## Ti2WP2 in P4/mbm
GGA-PBEsol results
E_form: -0.98 eV per atom

## ZrMoSiC3 in P3m1
r²SCAN results
E_form: 0.03 eV per atom

## wurtzite BeO in P63mc
Tersoff (force field) results
relative energy E_rel (reference: P42/mnm structure): -162.8 meV atom⁻¹

## mitrofanovite Pt3Te4 in R-3m, at 1 GPa
MGGAC results
DOS within ~0.2 eV of E_F: 0.301 states/eV per atom

## Co3Ni2Cu in P3m1, #156
GGA-PBEsol results
net spin moment: 1.01 μB per atom

## Cs2Se5 in C2/m, #12
revTPSS results
atomic volume: 35.2 A^3/atom

## Cu4InGaAl2S8 in Amm2, #38, [100] axis strained uniaxially by +2%
mBEEF results
calculated minimum direct band gap: 1.064 eV

## Mn5Ga2Al in I4/mmm
rVV10 results
remark: not the ground state
atomic volume: 12.8 A^3/atom